Simulation summary

Calculations on C4H8N2O2Se (P-1) with r2SCAN+rVV10 (remark: doubtful: the cell may not be fully relaxed) yield a m_e* of 3.78 m_0.

Calculations on Fe6C3N2 (No. 166) (pressure: 6 GPa) with r²SCAN yield a volume strain ε_V of -2.343 %.

Calculations on Ni5Au (No. 123) with WC yield a density of states within about 0.2 eV of the Fermi energy of 1.592 states/eV per atom, a spin polarization near the Fermi level of -75.00 % and a highest spin magnetic moment among all atomic sites of 0.665 μ_B.

Calculations on Sr3Ga2Cu2O5Se2 (No. 139) (+1% [100] uniaxial strain, lateral dimensions fixed) with BEEF-vdW yield a theoretical E_gap of 0.0 eV.

Calculations on FeNi9Pd2 (No. 123) with EAM (force field) yield a mean atomic volume of 12 Å³ per atom.

Calculations on HgCdSTe (No. 160) with Stillinger-Weber (force field) yield a C44 of 19.69 GPa, a Poisson's ratio (Hill) of 0.322, a polycrystalline longitudinal sound velocity of 3.417 km s⁻¹, a S-wave velocity of the polycrystalline material of 1.752 km s⁻¹ and a θ_D from elastic constants of 190.0 K.

With optB88-vdW, we obtain for Ta2WMo5 (No. 139) a density of states within about 0.2 eV of the Fermi energy of 0.518 states/eV per atom.

With HSE, we obtain for Sc4In3N7 (I4/mmm) (I4/mmm order with 57% unlike pairs) a heat of formation of -1.1 eV/atom.

Calculations on Cs3Au2I (No. 15) with GGA-PBEsol yield an energy relative to the Immm ordering of -0.519 meV/atom.

With r²SCAN, we obtain for Ta2Ir12AlGa (No. 139) (remark: doubtful: it includes the strain energy of another functional's geometry) a heat of formation of -0.5 eV/atom.

With r2SCAN+D3(BJ), we obtain for C14H12O8S4 (No. 2) (+1% [001] uniaxial strain, lateral dimensions fixed) a mean nearest-neighbour (NN) spacing of 1.250 Å, a distance from sulfur to the closest atom in its first coordination shell of 1.737 Å and a longest S bond length in the first coordination shell of 1.758 Å.

Calculations on BaBi2ZrO6 (No. 146) with MACE-MPA-0+D3(BJ) (machine-learned potential) yield a bulk modulus of 97 GPa.